DFT results

Task: estimate the r²SCAN+rVV10 result for ZrCu₂Br₆ in C2, #5.
Answer: magnetization M 0.00 Bohr magnetons per atom

Task: estimate the r²SCAN+rVV10 result for InBeF₃ in Pbca, #61.
Answer: atomic volume 14.7 Å³/atom

Q: What does r²SCAN+rVV10 give for a (100)-oriented surface of NbOCl₂ in C2/m, #12?
A: The ionization potential (IP) is 6.34 eV.

Q: What does diode avalanche simulation with ionisation coefficients from HSE06-matched PBE bands and PBE phonons give for Ga₂AsP with a dopant density of 1.5 × 10¹⁶ cm⁻³ over a thickness of 0.9 µm?
A: The breakdown voltage (BV) is 39.2 V.

Task: estimate the r2SCAN meta-GGA result for a (001)-oriented surface of RuAcSi in P4/nmm, #129.
Answer: surface energy 0.37 J m-2

Task: estimate the r²SCAN+rVV10, against HSE06's band edges result for Na on the Sr site (NaSr) in rock-salt SrPo.
Answer: EC − ED 2.21 eV, dopant acceptor ionisation energy (Ea − Ev) 0.11 eV and depth of the defect's deepest level from the nearer band edge 0.11 eV

Q: What does r²SCAN+rVV10 give for CdCs₂S₂ in I4/mmm, #139?
A: The magnetization M is 0.00 Bohr magnetons per atom.

Q: What does r²SCAN+rVV10 give for Hg3PCl3 in P-3m1?
A: The εs is 18.4.

Task: estimate the r2SCAN meta-GGA result for YHgP3O9 in P-6c2.
Answer: density ρ 3.67 g/cm3, energy relative to the most stable decomposition products 43 meV per atom and atomization energy per atom 5.37 eV atom⁻¹

Q: What does r²SCAN+rVV10 give for LaScSb in I4/mmm?
A: The E(lowest non-FM order) − E(FM) is 6 meV per magnetic atom.

Q: What does DFT (PBE) give for SrAgGe in Pnma?
A: The atomic volume is 24.6 Å³/atom.

Q: What does r²SCAN+rVV10 give for La₅Sb₃Br in P6₃/mcm, #193?
A: The density ρ is 6.96 g/cm3, the energy relative to the most stable decomposition products is -39 meV per atom, the atomization energy per atom is 4.90 eV atom⁻¹ and the electronic DOS g(EF) is 0.59 per eV per atom.

Task: estimate the DFT (PBE) result for a (001)-oriented surface of CuMgGe in P4/nmm, #129.
Answer: surface energy 0.77 J m-2

Task: estimate the r2SCAN meta-GGA result for BeSrS₂ in I4̄2d, #122.
Answer: formation energy per atom -1.68 eV atom⁻¹

Task: estimate the r2SCAN meta-GGA result for Mo₂Ba₃O₉ in P6₃/mmc, #194.
Answer: atomic volume 14.7 Å³/atom

Task: estimate the HSE06 defect energies in mass-action equilibrium result for Mg-doped CuScO₂ (10^19.6 cm⁻³) grown at 350 °C with an anion share of 1 and a Cu share of 0.5.
Answer: dopant chemical potential relative to saturation 0.493 eV